With r²SCAN shifted to the HSE06 gap, we obtain for thiospinel ZnCo₂S₄ a static refractive index n(0) of 3.08, an ε_∞ of 9.46, a refractive index at 589 nm of 3.50, a photon energy at which the direct absorption coefficient reaches 1 μm⁻¹ of 2.49 eV, a calculated E_onset − E_g of 0.76 eV and a photon energy at which the direct absorption coefficient reaches 10 μm⁻¹ of 2.71 eV.
With r²SCAN+U shifted to the HSE06 gap, we obtain for Ni₃OF₅ [P2/m, no. 10] a static refractive index n(0) of 1.69, an ε_∞ of 2.87, a refractive index at 589 nm of 1.76, a zero-frequency electronic birefringence Δn(0) of 0.187, a 589 nm birefringence of 0.269 and a photon energy at which the direct absorption coefficient reaches 1 μm⁻¹ of 2.93 eV.
With r²SCAN shifted to the HSE06 gap, we obtain for lead titanate (PbTiO₃) [R3̄, no. 148] a static refractive index n(0) of 2.19, an ε_∞ of 4.80, a refractive index at 589 nm of 2.28, a zero-frequency electronic birefringence Δn(0) of 0.074, a 589 nm birefringence of 0.080 and an Abbe coefficient of 18. When PbTiO3 (P4mm) is measured, the electronic permittivity is 7 (300 K). When PbTiO3 (tetragonal, P4mm) is measured, the refractive index is 2.75 (at 589 nm).
Calculations on AgCuHgI₄ [P222, no. 16] with r²SCAN+rVV10 shifted to the HSE06 gap yield a static refractive index n(0) of 2.35, an ε_∞ of 5.52, a refractive index at 589 nm of 2.60, a zero-frequency electronic birefringence Δn(0) of 0.093, a 589 nm birefringence of 0.199 and a photon energy at which the direct absorption coefficient reaches 1 μm⁻¹ of 1.71 eV.
With r²SCAN+rVV10 shifted to the HSE06 gap, we obtain for tantalum trisulfide (TaS₃) [P2₁/m, no. 11] a static refractive index n(0) of 3.68, an ε_∞ of 13.6, a refractive index at 589 nm of 4.10, a zero-frequency electronic birefringence Δn(0) of 1.136, a 589 nm birefringence of 1.916 and a photon energy at which the direct absorption coefficient reaches 1 μm⁻¹ of 0.88 eV.
With r²SCAN+rVV10 shifted to the HSE06 gap, we obtain for Cs₂Li₂PaSe₄ [C2/m, no. 12] a static refractive index n(0) of 2.11, an ε_∞ of 4.45, a refractive index at 589 nm of 2.19, a zero-frequency electronic birefringence Δn(0) of 0.075, a 589 nm birefringence of 0.096 and a photon energy at which the direct absorption coefficient reaches 1 μm⁻¹ of 3.12 eV.
Calculations on Li₄MgN₃H₃ [Imm2, no. 44] with r²SCAN shifted to the HSE06 gap yield a static refractive index n(0) of 1.82, an ε_∞ of 3.31, a refractive index at 589 nm of 1.86, a zero-frequency electronic birefringence Δn(0) of 0.078, a 589 nm birefringence of 0.100 and an Abbe coefficient of 28.
With r²SCAN+U+rVV10 shifted to the HSE06 gap, we obtain for NaTlMnCl₄ [P2₁/m, no. 11] a static refractive index n(0) of 1.80, an ε_∞ of 3.23, a refractive index at 589 nm of 1.83, a zero-frequency electronic birefringence Δn(0) of 0.064, a 589 nm birefringence of 0.072 and an Abbe coefficient of 30.
Calculations on K3Zn2MnF9 [P4/mmm] with r²SCAN+U shifted to the HSE06 gap yield a static refractive index n(0) of 1.48, an ε_∞ of 2.20, a refractive index at 589 nm of 1.49, a zero-frequency electronic birefringence Δn(0) of 0.001, a 589 nm birefringence of 0.001 and an Abbe coefficient of 79.
With r²SCAN shifted to the HSE06 gap, we obtain for Na₂YCuF₈ [P1̄, no. 2] a static refractive index n(0) of 1.51, an ε_∞ of 2.28, a refractive index at 589 nm of 1.54, a zero-frequency electronic birefringence Δn(0) of 0.204, a 589 nm birefringence of 0.238 and an Abbe coefficient of 23.
Calculations on FrCrBr₃ [C2/m, no. 12] with r²SCAN+U+rVV10 shifted to the HSE06 gap yield a static refractive index n(0) of 1.85, an ε_∞ of 3.41, a refractive index at 589 nm of 1.89, a zero-frequency electronic birefringence Δn(0) of 0.036, a 589 nm birefringence of 0.038 and a photon energy at which the direct absorption coefficient reaches 1 μm⁻¹ of 2.82 eV.
With r²SCAN+rVV10 shifted to the HSE06 gap, we obtain for C₉H₁₁CdCl₂NO₆ [P1̄, no. 2] a static refractive index n(0) of 1.72, an ε_∞ of 2.95, a refractive index at 589 nm of 1.76, a zero-frequency electronic birefringence Δn(0) of 0.273, a 589 nm birefringence of 0.305 and an Abbe coefficient of 27.
With r²SCAN shifted to the HSE06 gap, we obtain for Rb₂Ag(SCN)₃ [P2₁/c, no. 14] a static refractive index n(0) of 1.80, an ε_∞ of 3.25, a refractive index at 589 nm of 1.85, a zero-frequency electronic birefringence Δn(0) of 0.046, a 589 nm birefringence of 0.054 and an Abbe coefficient of 23.
Calculations on NiCl2F2 [P4/mbm] with r²SCAN+U+rVV10 shifted to the HSE06 gap yield a static refractive index n(0) of 1.77, an ε_∞ of 3.14, a refractive index at 589 nm of 1.81, a zero-frequency electronic birefringence Δn(0) of 0.308, a 589 nm birefringence of 0.335 and an Abbe coefficient of 30.
Calculations on GdNpO5 [C2/c] with r²SCAN shifted to the HSE06 gap yield a static refractive index n(0) of 2.13, an ε_∞ of 4.54, a refractive index at 589 nm of 2.22, a zero-frequency electronic birefringence Δn(0) of 0.180, a 589 nm birefringence of 0.190 and an Abbe coefficient of 16.
With r²SCAN+rVV10 shifted to the HSE06 gap, we obtain for InSn(BF₄)F₂ [C2, no. 5] a static refractive index n(0) of 1.63, an ε_∞ of 2.65, a refractive index at 589 nm of 1.67, a zero-frequency electronic birefringence Δn(0) of 0.048, a 589 nm birefringence of 0.074 and an Abbe coefficient of 18.
Calculations on C₁₀H₁₂ClNO₂ [P1̄, no. 2] with r²SCAN+rVV10 shifted to the HSE06 gap yield a static refractive index n(0) of 1.72, an ε_∞ of 2.97, a refractive index at 589 nm of 1.76, a zero-frequency electronic birefringence Δn(0) of 0.357, a 589 nm birefringence of 0.405 and an Abbe coefficient of 24.
With r²SCAN+U shifted to the HSE06 gap, we obtain for cobalt niobate (CoNb₂O₆) [C2/m, no. 12] a static refractive index n(0) of 2.37, an ε_∞ of 5.60, a refractive index at 589 nm of 2.49, a zero-frequency electronic birefringence Δn(0) of 0.281, a 589 nm birefringence of 0.328 and an Abbe coefficient of 14.
With r²SCAN shifted to the HSE06 gap, we obtain for Sr₂MgO₂Cl₂ [I4/mmm, no. 139] a static refractive index n(0) of 1.78, an ε_∞ of 3.18, a refractive index at 589 nm of 1.80, a zero-frequency electronic birefringence Δn(0) of 0.046, a 589 nm birefringence of 0.050 and an Abbe coefficient of 50.
Calculations on C₈H₁₂BrN₃O₃S [P2₁, no. 4] with r²SCAN+rVV10 shifted to the HSE06 gap yield a static refractive index n(0) of 1.76, an ε_∞ of 3.10, a refractive index at 589 nm of 1.80, a zero-frequency electronic birefringence Δn(0) of 0.215, a 589 nm birefringence of 0.250 and an Abbe coefficient of 26.
With r²SCAN+rVV10 shifted to the HSE06 gap, we obtain for RbCeCdS₃ [Cmcm, no. 63] a static refractive index n(0) of 2.01, an ε_∞ of 4.04, a refractive index at 589 nm of 2.06, a zero-frequency electronic birefringence Δn(0) of 0.096, a 589 nm birefringence of 0.107 and an Abbe coefficient of 29.
With r²SCAN shifted to the HSE06 gap, we obtain for Ag2TeO4 [C2/c] a static refractive index n(0) of 2.20, an ε_∞ of 4.82, a refractive index at 589 nm of 2.31, a zero-frequency electronic birefringence Δn(0) of 0.021, a 589 nm birefringence of 0.072 and a photon energy at which the direct absorption coefficient reaches 1 μm⁻¹ of 1.58 eV.
Calculations on CaMn2O4 [P-1] with r²SCAN+U shifted to the HSE06 gap yield a static refractive index n(0) of 1.99, an ε_∞ of 3.97, a refractive index at 589 nm of 2.05, a zero-frequency electronic birefringence Δn(0) of 0.331, a 589 nm birefringence of 0.378 and an Abbe coefficient of 23. As measured, CaMn2O4 (marokite, Pbcm) has a refractive index of 2.42 (at 589 nm, middle principal value, approximate).
Calculations on LiSr₂BiO [P4/mmm, no. 123] with r²SCAN shifted to the HSE06 gap yield a static refractive index n(0) of 2.88, an ε_∞ of 8.31, a refractive index at 589 nm of 3.20, a zero-frequency electronic birefringence Δn(0) of 0.256, a 589 nm birefringence of 0.307 and a photon energy at which the direct absorption coefficient reaches 1 μm⁻¹ of 0.69 eV.